* RbCs₃Se₁₂ (space group P1): PBEsol mean atomic volume 33.2 Å3/atom